DFT results

compound & space group & theory & bulk modulus B_0 [GPa] \\
\hline
Sm2ScCoNiSi3 & No. 36 & DFT (r2SCAN) & 103 \\
Cu2NiCl6 & C2/m & r²SCAN+U & 24 \\
Cu3FeGaRh3O9 & No. 156 & r²SCAN+U & 190 \\
NaV2O4 & No. 62 & r²SCAN+U & 156 \\